{"formula": "Rh₂AgGe", "sg": "Fm3̄m", "xc": "SevenNet-0 (machine-learned potential)", "lowest zone-centre optic mode frequency (negative when imaginary) [1/cm]": 108.2}
{"formula": "SnMn3STe3", "sg": "P3m1", "xc": "SevenNet-l3i5 (machine-learned potential)", "lowest zone-centre optic mode frequency (negative when imaginary) [1/cm]": 13.84}
{"formula": "SiO₂", "sg": "I4₁/amd", "case": "-0.5% uniaxial strain along [100]", "xc": "r²SCAN", "lowest zone-centre optic mode frequency (negative when imaginary) [1/cm]": -36.77, "average high-frequency dielectric constant": 1.819, "n_avg (long-wavelength limit, mean over directions)": 1.349, "measured": "unstrained SiO2 (amorphous): electronic permittivity = 2.1; unstrained SiO2 (phase not stated): refractive index = 1.54 (powder, filler pigment)"}
{"formula": "IrCo2Ni", "sg": "I4/mmm", "xc": "PET-OMat-S (machine-learned potential)", "lowest zone-centre optic mode frequency (negative when imaginary) [1/cm]": 160.4}
{"formula": "B₂NAs", "case": "free-standing 2D crystal", "xc": "GFN1-xTB (tight binding)", "lowest zone-centre optic mode frequency (negative when imaginary) [1/cm]": 142.8}
{"formula": "Hg2BeTe3", "sg": "I4/mmm", "xc": "HSE06", "lowest zone-centre optic mode frequency (negative when imaginary) [1/cm]": -309.0}
{"formula": "In2CS", "sg": "I-42d", "xc": "PBEsol", "lowest zone-centre optic mode frequency (negative when imaginary) [1/cm]": 70.31}
{"formula": "Ni₂AuAgIn₂", "sg": "Amm2", "xc": "MACE-MPA-0 (machine-learned potential)", "lowest zone-centre optic mode frequency (negative when imaginary) [1/cm]": 41.87}